We ran Boltzmann transport with scattering in proportion to the density of states (r2SCAN's bands fitted to HSE06's, with spin-orbit coupling) on Cu2MoO4 (space group I-4, No. 82) (temperature: 900, bands: hse06, doping: 19) and found that its Seebeck coefficient α at 900 K for 10¹⁹ cm⁻³ electron doping with relaxation time τ ∝ 1/DOS is -499 μV/K and its Seebeck coefficient α at nh = 10¹⁹ cm⁻³ and T = 900 K with relaxation time τ ∝ 1/DOS is 590 μV/K. We ran Boltzmann transport with scattering in proportion to the density of states (r2SCAN's bands fitted to HSE06's, with spin-orbit coupling) on TlBiS4 (space group Ibca, No. 73) (temperature: 900, bands: hse06, doping: 19) and found that its Seebeck coefficient α at 900 K for 10¹⁹ cm⁻³ electron doping with relaxation time τ ∝ 1/DOS is -125 μV/K and its Seebeck coefficient α at nh = 10¹⁹ cm⁻³ and T = 900 K with relaxation time τ ∝ 1/DOS is 192 μV/K. We ran Boltzmann transport with scattering in proportion to the density of states (r2SCAN's bands fitted to HSE06's, with spin-orbit coupling) on Ag2PdO3 (space group R32, No. 155) (temperature: 900, bands: hse06, doping: 19) and found that its Seebeck coefficient α at 900 K for 10¹⁹ cm⁻³ electron doping with relaxation time τ ∝ 1/DOS is -544 μV/K and its Seebeck coefficient α at nh = 10¹⁹ cm⁻³ and T = 900 K with relaxation time τ ∝ 1/DOS is 640 μV/K. We ran Boltzmann transport with scattering in proportion to the density of states (r2SCAN's bands fitted to HSE06's, with spin-orbit coupling) on CsLa2ZnTe4I (space group I4/mcm, No. 140) (temperature: 900, bands: hse06, doping: 19) and found that its Seebeck coefficient α at 900 K for 10¹⁹ cm⁻³ electron doping with relaxation time τ ∝ 1/DOS is -272 μV/K and its Seebeck coefficient α at nh = 10¹⁹ cm⁻³ and T = 900 K with relaxation time τ ∝ 1/DOS is 373 μV/K.